Calculated properties

orthorhombic CoPd$_5$ (space group Cmmm, #65), pressure: 5 GPa; DFT-r2SCAN (remark: doubtful); electronic DOS in a window of about ±0.2 eV centered on the Fermi energy 0.955 states/eV per atom; degree of spin polarisation around E$_F$ -47.43 %
Zr4TiMg5 (space group P4/mmm), +2% biaxial strain in the (001) plane; TASK; electronic DOS in a window of about ±0.2 eV centered on the Fermi energy 0.541 states/eV per atom
trigonal Cs$_2$TcF$_6$ (space group P-3m1, #164); DFT-PBEsol; electronic DOS in a window of about ±0.2 eV centered on the Fermi energy 1.814 states/eV per atom
rhombohedral platinum sesquisulfide (Pt$_2$S$_3$) (space group R-3m, #166); vdW-DF2; electronic DOS in a window of about ±0.2 eV centered on the Fermi energy 0.222 states/eV per atom
NiAs-type vanadium(II) sulfide (space group P6$_3$/mmc, #194); vdW-DF2; electronic DOS in a window of about ±0.2 eV centered on the Fermi energy 1.047 states/eV per atom; mean magnitude of the group velocity on the Fermi surface 2.780 10⁵ m/s
tetragonal La$_2$RuTiO$_6$ (space group P4/mmm, #123); TPSS; electronic DOS in a window of about ±0.2 eV centered on the Fermi energy 0.285 states/eV per atom
cubic La$_6$In$_2$C (space group Fm-3m, #225), pressure: 6 GPa; DFT-PBEsol; electronic DOS in a window of about ±0.2 eV centered on the Fermi energy 0.823 states/eV per atom
orthorhombic PbSnZnSe$_3$ (space group Imm2, #44); DFT-PBEsol; electronic DOS in a window of about ±0.2 eV centered on the Fermi energy 0.098 states/eV per atom